Crystal	Space group	System	Method	Remark	Result
Ni7PtGe8	#8	point defect Ag_Ni (site 4 of 5), 1 in 14	hybrid DFT (HSE06)	-	density of states within about 0.4 eV of the Fermi energy 0.238 states/eV per atom
GaSrN	#129	(100)-oriented surface, 3.8 Å film	hybrid DFT (HSE06)	-	computed smallest valence-to-conduction band gap at the same k-point 1.354 eV
Co3FeSc2	-	(10-10) film, about 8 Å thick (on the ordered crystal's own axes), with Nb for the outermost Sc	DFT (PBEsol)	-	density of states within about 0.2 eV of the Fermi energy 1.513 states/eV per atom; spin polarization near EF -23.76 %; largest local magnetic moment (spin contribution) 1.611 μB
Zn2CdMgTe4	#82	point defect Cd_Zn[0] (site 1 of 2), 40-atom cell, from the pure elements	DFT (r2SCAN)	-	defect formation enthalpy ΔHf 0.0 eV
SnTa5	#65	-	PET-OMat-S (machine-learned potential)	-	modulus of rigidity (Hill average) 61.15 GPa; polycrystalline Young's modulus (Hill) 164.2 GPa; Voigt-Reuss-Hill Poisson ratio ν_VRH 0.343; longitudinal sound speed in the polycrystalline material 4.110 km/s; polycrystalline transverse sound velocity 2.010 km/s; elastic Debye temperature θD 253.2 K
La2Se3	#11	(100)-oriented surface, 8.2 Å film	DFT (LDA)	-	electron affinity χ 4.2 eV
Mn2MgO8	#164	sheet, 1 layer	LDA+U	doubtful	harmonic mean of the directional hole effective masses 2.052 m_e
chalcopyrite CuGaSe2	I-42d	Mo substituting for Ga, 12.5% Mo	DFT (r2SCAN)	-	M_tot per cell 1 μB; largest local magnetic moment (spin contribution) 0.833 μB
TaIrCo	P63/mmc	Nb substituting for Ta, 8.33% Nb	DFT (PBEsol)	-	density of states within about 0.4 eV of the Fermi energy 0.669 states/eV per atom
NbTa2VC4	#166	-	DFT (PBEsol)	-	bulk modulus B0 328 GPa
Hg5CdTe6	#156	point defect V_Hg[0] (site 1 of 5), 36-atom cell, from the pure elements	TM	doubtful: it includes the strain energy of another functional's geometry	defect formation enthalpy ΔHf 1.4 eV
Al2NP	#160	(11-20)-oriented surface, 6.9 Å film	DFT (PBEsol)	-	computed band gap Eg 1.3 eV
hexagonal WC	P-6m2	Nb substituting for W, 1 in 18	PET-OMat-S (machine-learned potential)	-	energy of substitution -0.2 eV
BeP2	#92	(001)-oriented surface, 17.0 Å film	MS2	-	electron affinity χ 3.9 eV
Au2Sr3BaO	#71	-	TM	doubtful: it includes the strain energy of another functional's geometry	heat of formation -1.0 eV atom⁻¹
Hf2Ga2Al	P4/mbm	neutral Al vacancy, 40-atom cell, from the pure elements	r²SCAN+D3(BJ)+SOC	doubtful: it includes the strain energy of another functional's geometry	defect formation enthalpy ΔHf 2.1 eV
γ-WO3	-	point defect Re_W (site 1 of 2), 1 in 8	hybrid DFT (HSE06)	doubtful: it includes the strain energy of another functional's geometry	energy of substitution 3.0 eV
Al2Cr2V3	#166	(11-20)-oriented surface, 10.5 Å film	DFT (r2SCAN)	doubtful	work function Φ 4.6 eV
beta-TiAl2O5	#63	point defect Cr_Al, 8.33% Cr	r²SCAN+rVV10	-	computed width of the largest electronic gap close to EF 1.904 eV; computed HOMO-LUMO energy gap ΔEHL 1.904 eV
Zn5Zr2Sc	#139	(100)-oriented surface, 4.4 Å film	HISS	-	work function Φ 3.9 eV
Zr2TaS6	-	sheet	DFT (PBEsol)	doubtful	density of states within about 0.4 eV of the Fermi energy 0.377 states/eV per atom
In3Ir	#62	(110)-oriented surface, 5.5 Å film	hybrid DFT (HSE06)	doubtful: it includes the strain energy of another functional's geometry	surface energy γ 0.9 J/m2
AgTeI	#12	(010)-oriented surface, 10.5 Å film	DFT (LDA)	-	work function Φ 5.6 eV
CrTa3	#123	(110)-oriented surface, 6.7 Å film	hybrid DFT (HSE06)	doubtful: it includes the strain energy of another functional's geometry	surface energy γ 2.9 J/m2
Nb12AlSi5C6	P-62m	-	MS0	-	heat of formation -0.5 eV atom⁻¹
Hg2MgSeTe2	#8	(010)-oriented surface, 4.5 Å film	MS0	-	computed smallest valence-to-conduction band gap at the same k-point 1.912 eV
HfCu2S3	#11	-	MS2	-	harmonic mean of the directional hole effective masses 0.558 m_e
IrBa2O3	#71	(010)-oriented surface, 8.0 Å film	DFT (r2SCAN)	-	mean nearest-neighbor separation 2.176 Å; film thickness measured between the outermost atomic centers 6.148 Å; minimum atomic pair distance r_min 1.943 Å
Zn2Co2Cr	#139	point defect H_i[0], 25-atom cell	BEEF-vdW	-	density of states within about 0.4 eV of the Fermi energy 0.723 states/eV per atom
NiPt2Ta	#22	-	DFT (PBEsol)	-	density of states within about 0.4 eV of the Fermi energy 0.473 states/eV per atom
SrPbSe2	P4/mmm	-	DFT (PBEsol)	-	electron effective mass 0.13 m_e
Ni3Sb4O6F6	#217	point defect N_O, 1 in 12	r²SCAN+rVV10	not the ground state; doubtful: the run may have ended in a false, metastable or unconverged electronic or spin state	M_tot per cell 13 μB; largest local magnetic moment (spin contribution) 1.893 μB